DFT results

Q: What does mBJ give for AlIn3O6 [R3, No. 146] (remark: doubtful)?
A: The orientationally averaged effective hole mass (harmonic average) is 3.342 m0.

Task: estimate the PBEsol+D3 result for Na2ZnGeO4 [C222_1, No. 20] (remark: doubtful).
Answer: orientationally averaged effective hole mass (harmonic average) 6.884 m0

Q: What does r²SCAN give for a nanosheet of Mo2SSe2Te [P2_1/m, No. 11] (2 layers)?
A: The orientationally averaged effective hole mass (harmonic average) is 1.827 m0.

Task: estimate the optB88-vdW result for HfZrS3Se [Cm, No. 8].
Answer: orientationally averaged effective hole mass (harmonic average) 0.552 m0

Task: estimate the LAK result for SiGe3C2O2S2 [P1, No. 1] (remark: doubtful).
Answer: orientationally averaged effective hole mass (harmonic average) 1.982 m0

Task: estimate the PBE+D3(BJ) result for Al3InB2N6 [P1, No. 1].
Answer: orientationally averaged effective hole mass (harmonic average) 0.930 m0

Q: What does mBJ give for Al2ZrO5 [Cmcm, No. 63]?
A: The orientationally averaged effective hole mass (harmonic average) is 1.481 m0.

Q: What does r2SCAN+D3(BJ) give for a nanosheet of Ge2CO2 [I-4m2, No. 119] (1 layer) (remark: doubtful)?
A: The orientationally averaged effective hole mass (harmonic average) is 0.627 m0.

Task: estimate the rVV10 result for Y2Sc3AlN6 [C2/m, No. 12] (remark: doubtful: the gap is so narrow that the bands may be inverted).
Answer: orientationally averaged effective hole mass (harmonic average) 0.397 m0

Task: estimate the SCAN result for K3NaTe2 [P-4m2] (remark: doubtful).
Answer: orientationally averaged effective hole mass (harmonic average) 8.206 m0

Task: estimate the BLYP result for Ga3Al2P4As [R3m, No. 160].
Answer: orientationally averaged effective hole mass (harmonic average) 0.226 m0

Task: estimate the LDA result for CdInGaS4 [Ama2, No. 40].
Answer: orientationally averaged effective hole mass (harmonic average) 0.561 m0